## Hf3TiGe4 (Cmmm)
r²SCAN results
remark: doubtful: it includes the strain energy of another functional's geometry
formation energy: -0.64 eV/atom

## monoclinic YSc2In3N6 (No. 8)
GGA-PBEsol results
formation energy: -0.89 eV/atom

## trigonal Y6GaAlN8 (No. 156)
MACE-MPA-0 (machine-learned potential) results
formation energy: -1.36 eV/atom

## Mg4ZnO5 (R-3m)
r²SCAN results
remark: doubtful: it includes the strain energy of another functional's geometry
formation energy: -2.68 eV/atom

## YFe5 (P6/mmm)
GGA-PBEsol results
formation energy: -0.04 eV/atom

## TiMoN2 (P3m1)
GGA-PBE results
remark: doubtful: it includes the strain energy of another functional's geometry
formation energy: -0.96 eV/atom

## orthorhombic FeVAlO4 (No. 74)
PBE+U results
formation energy: -2.59 eV/atom

## monoclinic HfMoO5 (No. 5)
GGA-PBE results
remark: doubtful: it includes the strain energy of another functional's geometry
formation energy: -2.49 eV/atom

## Ag2CoSn (Fm-3m)
AM05 results
formation energy: 0.33 eV/atom

## monoclinic Ni3Al4 (No. 12)
GGA-PBE results
formation energy: -0.41 eV/atom

## rhombohedral Cd2Hg5S7 (No. 160)
GGA-PBEsol results
formation energy: -0.30 eV/atom

## orthorhombic AlTaO2Se2 (No. 65)
GGA-PBEsol results
formation energy: -1.52 eV/atom

## tetragonal BaAl2ZrO6 (No. 123)
GGA-PBEsol results
formation energy: -2.97 eV/atom

## monoclinic BiVO4 (No. 10)
PBE+rVV10L results
remark: doubtful: it includes the strain energy of another functional's geometry
formation energy: -1.70 eV/atom

## zinc-blende AlAs
LDA+SOC results
remark: doubtful: it includes the strain energy of another functional's geometry
formation energy: -0.47 eV/atom
observed: formation enthalpy = -116.3 kJ/mol (298.15 K)

## trigonal Zr4Nb2C3N3 (No. 164), ordered P-3m1 structure with 17% unlike-atom pairs
TPSS results
remark: doubtful: it includes the strain energy of another functional's geometry
formation energy: -1.25 eV/atom

## tetragonal Sr2PbNbO6 (No. 123)
MACE-MPA-0 (machine-learned potential) results
formation energy: -2.37 eV/atom

## cubic CoMn (No. 221)
GGA-PBEsol results
formation energy: 0.02 eV/atom

## tetragonal GeSnBr4 (No. 129)
DFT-LDA results
remark: doubtful: it includes the strain energy of another functional's geometry
formation energy: -0.73 eV/atom

## cubic Mo6SiAs (No. 200)
MACE-MPA-0 (machine-learned potential) results
formation energy: -0.16 eV/atom

## monoclinic Ru2PdNiSi4 (No. 6)
GGA-PBE results
formation energy: -0.56 eV/atom

## rhombohedral In3AlO6 (No. 146)
GGA-PBEsol results
formation energy: -1.99 eV/atom

## trigonal MoZr2N3 (No. 164)
PET-OMat-S (machine-learned potential) results
formation energy: -1.27 eV/atom

## rhombohedral CuMnS2 (No. 166)
DFT-LDA results
remark: not the ground state; doubtful: it includes the strain energy of another functional's geometry
formation energy: -0.33 eV/atom